First-principles data

[RPA@PBEsol//r2SCAN+rVV10] adsorbed BCl3 on alpha-cristobalite SiO2(101), 4.9 single SiOH/nm², not dissociated, surface concentration 0.61E14 cm-2 (remark: not checked against measurements): E_ads (negative for stable adsorption) = -0.52 eV